When the reaction O-ZrI3* + NH3 → O-ZrI2(NH2)* + HI (co-reactant's ligand exchange; following O-H* + ZrI4 → O-ZrI3* + HI; the grafted Zr is bonded to one O and one OH of the surface) on α-cristobalite SiO$_2$(101) surface with 4.9 single silanol groups/nm² (1.63 nm² supercell) is calculated with HSE06-D3(BJ)//r²SCAN+rVV10 (remark: not checked against measurements), the adsorption energy before reaction (negative if bound) is -1.14 eV, the reaction energy (from the separated reactants to the separated products) is 1.02 eV, the reaction energy (from the separated reactants to the separated products, at the best site found) is 0.85 eV, the reaction energy (from the separated reactants to the adsorbed products, before desorption) is 0.38 eV and the desorption energy of the gaseous product is 0.64 eV.

When the reaction O2 → O* + O* (dissociative adsorption) on clean Cu(111) (0.88 nm² surface cell) is calculated with RPBE//r²SCAN+rVV10 (remark: not checked against measurements), the adsorption energy before reaction (negative if bound) is -0.08 eV, the reaction energy (from the separated reactants to the product) is -2.01 eV and the reaction energy (from the separated reactants to the product, at the best site found) is -2.39 eV.

We ran rev-vdW-DF2//r²SCAN+rVV10 on the reaction N-H* + SiH2Me2 → N-SiHMe2* + H2 (first ligand exchange) on NH$_2$/NH-terminated β-Si$_3$N$_4$(0001) (6.0 and 6.0 nm⁻², respectively) (1.50 nm² supercell) (remark: not checked against measurements) and found that its adsorption energy before reaction (negative if bound) is -0.33 eV, its reaction energy (from the separated reactants to the separated products) is -0.68 eV, its reaction energy (from the separated reactants to the separated products, at the best site found) is -0.75 eV, its reaction energy (from the separated reactants to the adsorbed products, before desorption) is -0.74 eV and its desorption energy of the gaseous product is 0.07 eV.

We ran ωB97M-V//r²SCAN+rVV10 on the reaction N-H* + AlHMe2 → N-AlMe2* + H2 (first ligand exchange) on NH$_2$/H-terminated AlN(10$\bar{1}$0), with one NH$_2$ per surface Al and one H per surface N (0.93 nm² surface cell) (remark: not checked against measurements) and found that its adsorption energy before reaction (negative if bound) is -1.71 eV, its reaction energy (from the separated reactants to the separated products) is -2.02 eV, its reaction energy (from the separated reactants to the separated products, at the best site found) is -2.36 eV and its reaction energy (from the separated reactants to the adsorbed products, before desorption) is -0.95 eV.

We ran r²SCAN+rVV10 on the etch step *InF2 + HF(g) → *InF2-F + H (on 1 O), where F is shared with In and In (HF splitting its H-F bond; once the site has reacted with 2 HF) on pristine (111) facet of bixbyite-phase In$_2$O$_3$ (1.78 nm² surface cell) (remark: not checked against measurements) and found that its adsorption energy before reaction (negative if bound) is -1.24 eV and its reaction energy (from the separated reactants to the product) is -0.27 eV.

When the reaction Si2H6(g) → SiH3* + SiH3* (dissociative adsorption) at the two atoms of one dimer (bare As and bare As) on clean GaAs(001) with the β2(2×4) reconstruction (first-layer dimer, supercell area 2.55 nm²) is calculated with r²SCAN+rVV10 (remark: not checked against measurements), the adsorption energy before reaction (negative if bound) is -0.51 eV and the reaction energy (from the separated reactants to the product) is 0.85 eV.

We ran HSE06-D3(BJ)//r²SCAN+rVV10 on the reaction O-InEt2* + H2O → O-InEt(OH)* + C2H6 (co-reactant's ligand exchange; following O-H* + InEt3 → O-InEt2* + C2H6; the grafted In is bonded to one O and one OH of the surface) on hydroxylated rutile SnO$_2$(110) (4.7 terminal OH nm⁻², 4.7 bridging OH nm⁻²) (1.29 nm² surface cell) (remark: not checked against measurements; sensitive to the slab's thickness) and found that its adsorption energy before reaction (negative if bound) is -0.76 eV, its reaction energy (from the separated reactants to the separated products) is -0.97 eV, its reaction energy (from the separated reactants to the adsorbed products, before desorption) is -1.26 eV and its desorption energy of the gaseous product is 0.28 eV.

When the ligand transfer O* + Hacac → O-H* + acac*, which hands acac to a top W atom (originally bonded to 5 O) on adsorbate-free m-WO$_3$(001) (1.08 nm² surface cell) is calculated with HSE06-D3(BJ)//r²SCAN+rVV10 (remark: not checked against measurements; its electronic state is in doubt), the adsorption energy before reaction (negative if bound) is -1.18 eV.

We ran HSE06-D3(BJ)//r²SCAN+rVV10 on the reaction NH3(g) → NH2* + H* (dissociative adsorption; NH2 goes to the Ga atom and H to the N atom) at two bonded surface atoms (bare Ga and bare N) on adsorbate-free GaN(10$\bar{1}$0) with one Mg incorporated in the top layer at the closest like site not bonded to the reaction center (1.32 nm² surface cell) (remark: not checked against measurements; the adsorbed state is at another site) and found that its adsorption energy before reaction (negative if bound) is -1.58 eV.

We ran rev-vdW-DF2//r²SCAN+rVV10 on the reaction BCl3(g) → BCl2* + Cl* (dissociative adsorption) at the two atoms of one dimer (bare Ge and bare Ge) on Ge(001)-(2×1) with all other surface sites capped by Cl (2.56 nm² surface cell) (remark: not checked against measurements) and found that its adsorption energy before reaction (negative if bound) is -0.49 eV and its reaction energy (from the separated reactants to the product) is -0.81 eV.

When the reaction O-H* + AlCl3 → O-AlCl2* + HCl (first ligand exchange) on hydroxylated monoclinic ZrO2(-111), with 4.5 bridging OH per nm² (1.33 nm² cell) is calculated with rev-vdW-DF2//r²SCAN+rVV10 (remark: not checked against measurements; includes a rearrangement of the surface), the adsorption energy before reaction (negative if bound) is -3.32 eV.

We ran RPBE//r²SCAN+rVV10 on the etch step *In + *AsH2 + HBr(g) → *In-Br + AsH3(g) (HBr turning AsH2 into AsH3; once the site has reacted with 2 HBr) on clean InAs(110) (1.57 nm² surface cell) (remark: not checked against measurements) and found that its adsorption energy before reaction (negative if bound) is 0.06 eV, its reaction energy (from the separated reactants to the separated products) is -0.72 eV, its reaction energy (from the separated reactants to the separated products, at the best site found) is -1.03 eV and its reaction energy (from the separated reactants to the adsorbed products, before desorption) is 0.02 eV.